* a-HfO$_{2}$ slab with 6.7 surface OH per nm², reaction OH* + Hthd → thd* + H2O (Hthd = 2,2,6,6-tetramethyl-3,5-heptanedione (enol)), in-plane cell area 2.39 nm², pressure of the gas 10 Pa: transition-state theory on rev-vdW-DF2//r2SCAN+rVV10 (remark: not checked against measurements; one patch of a glass that a learned potential made; other bonds change too; with estimated vibrations) Arrhenius-form activation energy for release of the gaseous product from the surface at 250 °C 0.75 eV, log10 k$_{des}$ (k$_{des}$ in s⁻¹) for the gaseous product at 250 °C 8.5
* Si(100)-2×1:H, with a single H on every dimer atom, reaction Mo(C6H6)2 → Mo(C6H6)* + C6H6, in-plane cell area 1.18 nm², pressure of the gas 10 Pa: transition-state theory on r2SCAN+rVV10 (remark: not checked against measurements; other bonds change too) Arrhenius-form activation energy for release of the gaseous product from the surface at 250 °C 0.27 eV, log10(A$_{des}$ / s⁻¹) for the gaseous product at 250 °C 15.1, log10 k$_{des}$ (k$_{des}$ in s⁻¹) for the gaseous product at 250 °C 12.5